Simulation summary

The reaction H(g) → H(surface) on clean AlN(101̄0) surface after uptake of 2.2 H atoms/nm² (cell area 0.93 nm²) was studied in rev-vdW-DF2//r²SCAN+rVV10 (remark: not checked against measurements), where its mean differential reaction energy over the range from zero to this coverage equals -3.20 eV.
hydrolytic cleavage of the silicon–nitrogen bond of the SiCN model compound Si(CH₃)(NH₂)₂-NHSiH₃ facilitated by aqueous H₃PO₄ (microsolvated by 3 extra waters, 1 mol/L etchant, associative route) was studied in r²SCAN-D4/SMD//B3LYP-D4 (remark: this method missed its lab check), where its G_rel of the 3rd intermediate (adduct, T = 25 °C, zero at isolated reactants) equals -35.0 kJ/mol, its ΔG_TS4 relative to the sum of the isolated reactants (Si-N scission, T = 25 °C) equals -23.2 kJ/mol and its ΔG of the product complex vs. separated reactants (25 °C) equals -86.4 kJ/mol.
alpha-zirconium in P6₃/mmc (relaxed using the r2SCAN functional) was studied in r²SCAN with spin–orbit coupling + Boltzmann transport with a constant mean free path (remark: the same calculation in r2SCAN missed its lab check), where its apparent Hall density at T = 295 K based on the magnitude of the average R_H equals 3.93 ×10²² cm⁻³ and its Hall mobility at 295 K divided by the mean free path in nm equals 1.10 cm²/(V s).
Within r2SCAN meta-GGA, Mg on Zn's site next to Si on Ga's site in InGaZnO4 in P2/m (Ga and Zn ordered in rows, charge +1, C1 symmetry, local vibrational mode: the 4th highest of 4) is found to have a mode kinetic energy fraction on O at 1.66 Å from the defect Si atom (higher value of 2 such neighbors) of 0.26, a kinetic energy distribution (KED) fraction for the more weakly contributing of 2 O atoms located 1.66 Å from the defect Si of 0.25, a kinetic energy distribution (KED) fraction for the Si atom in the defect of 0.24, a squared amplitude of the normalised mass-weighted eigenvector on one O atom at a distance of 1.68 Å from the defect Si of 0.10 and a squared amplitude of the normalised mass-weighted eigenvector on one O atom at a distance of 1.63 Å from the defect Si of 0.08.